Simulation summary

Cu$_{12}$Al$_{3}$Ti (Fmm2)
functional: EAM (force field)
remark: doubtful: it relaxed to a cell whose proportions differ from the given one's by over 8%
K$_{0}$: 97 GPa

BaPdTe (I41md)
functional: DFT-PBEsol
K$_{0}$: 60 GPa

ordered Zr$_{0.5}$Ti$_{0.5}$As (P$\bar{3}$m1)
functional: SevenNet-l3i5 (machine-learned potential)
K$_{0}$: 108 GPa

Ni$_{2}$Co$_{2}$RuSi$_{10}$ (I4/mmm)
functional: DFT-HSE06
K$_{0}$: 190 GPa

InZnMg (P$\bar{6}$m2)
functional: PET-OMat-S (machine-learned potential)
K$_{0}$: 50 GPa

CrNb$_{4}$N$_{5}$ (I4/m)
functional: DFT-r2SCAN
K$_{0}$: 306 GPa

CoPt2Ge4 (C2/m)
functional: SevenNet-l3i5 (machine-learned potential)
K$_{0}$: 127 GPa

Ta2NbMo8 (C2/m)
functional: DFT-PBEsol
K$_{0}$: 258 GPa

Zr$_{3}$Se$_{4}$Te$_{2}$ (C2/m)
functional: rVV10
K$_{0}$: 31 GPa

Sn$_{2}$Au$_{8}$SiGeSb$_{4}$ (C2/m)
functional: DFT-PBEsol
K$_{0}$: 97 GPa

CrV$_{3}$ (P4/mmm)
functional: DFT-PBEsol
K$_{0}$: 216 GPa

YLiS$_{2}$ (I4$_{1}$/amd)
functional: DFT-PBEsol
K$_{0}$: 59 GPa